* CaGa₃NdO₇ [P2₁, #4]: HSE06 (remark: 4f levels left out) theoretical minimum direct band gap 4.94 eV
* Be₃Ca₄F₁₂O₄Se [P4̄, #81]: HSE06 theoretical minimum direct band gap 7.37 eV
* Hg₁₀PbS₈TcTe₄ [P1, #1]: HSE06 theoretical minimum direct band gap 0.58 eV
* Ca2Al2Ge2Te [R-3m]: HSE06 theoretical minimum direct band gap 0.59 eV, theoretical band gap including spin-orbit coupling 0.12 eV
* CaH₂O₈S₂ [P1̄, #2]: HSE06 theoretical minimum direct band gap 7.89 eV
* CaO₆Ta₂ [Pmc2₁, #26]: HSE06 theoretical minimum direct band gap 4.56 eV, theoretical band gap including spin-orbit coupling 4.51 eV; vs lab value: CaO6Ta2 (phase not stated): band gap = 4.0 eV
* Li₂Mg₃O₆Zr [C2/m, #12]: HSE06 theoretical minimum direct band gap 6.38 eV, density ρ 3.91 g/cm^3
* F₂NTa [Pnma, #62]: HSE06 theoretical minimum direct band gap 3.06 eV, theoretical band gap including spin-orbit coupling 2.73 eV